Task: estimate the r2SCAN meta-GGA result for the fluorine–germanium complex (F_{O}–Ge_{Ga}) in monoclinic Ga2O3 (charge 0, on the O site with 3 Ga at 1.84 to 1.94 Å and the Ga site with 4 O at 1.84 to 1.87 Å, atom: F with 2 Ga at 1.84 to 1.93 Å and 1 O at 2.38 Å, part of the defect).
Answer: F Bader charge q (ground state) -0.80 e

Q: What does HSE06 hybrid DFT give for a silver interstitial (Ag_{i}) in ζ-Nb2O5 (remark: a lower state may be missing; less sure for a partly filled d or f shell; an unsure finite-size correction; a charge may not be stable; the host's gap is unsure; this method missed its lab check)?
A: The (+4/+5) charge transition level above the VBM is 0.54 eV and the (+4/+5) charge transition level below the CBM is 3.54 eV.